First-principles data

DFT-r2SCAN predicts that an extra Mo atom in amorphous Y2Si2O7 (charge +3, mean over cells' lowest sites) (remark: a learned potential made the glass) has a Mo Bader charge of 1.91 e and a total magnetization of 3 μB.
DFT-r2SCAN predicts that a Mo atom (bonded to 1 O at 2.06 Å and 9 Mo at 2.59 to 3.24 Å; 4.3 Å from the defect's centre; in the electrode's outer plane) at N on O's site (1.0 Å outside the electrode's outer plane) in a stack of metal-insulator-metal stack (amorphous Al₂O₃, Mo(110) electrodes, O excess of 6.2 atoms/nm²) (remark: one small model of the interface; the stack has a lower, rebuilt form; includes a wider rearrangement of the stack; atoms move off their sites) has a Bader partial charge q of molybdenum (ground state) of 0.27 e.
DFT-r2SCAN predicts that a Mo atom (bonded to 1 Si at 2.47 Å and 12 Mo at 2.62 to 3.15 Å; bonded to the added Si; 2.3 Å into the electrode from the electrode's outer plane) at Si on Mo's site (0.4 Å into the electrode from the electrode's outer plane) in a stack of monoclinic HfO2(010) between Mo(110) electrodes with 5.6 more O per nm² (remark: one small model of the interface; includes a wider rearrangement of the stack) has a Bader partial charge q of molybdenum (ground state) of 0.01 e.
DFT-r2SCAN gives an additional molybdenum atom in the amorphous MgAl₂O₄ matrix (charge state +3, averaged over cells) (remark: a learned potential made the glass) a Bader charge of Mo at the start of migration of 1.90 e, a net magnetic moment (spin) before the hop of 3 μB, a distance from Mo to its nearest atom at the start of migration of 2.04 Å and a host strain energy at the start of the migration path of 7.61 eV.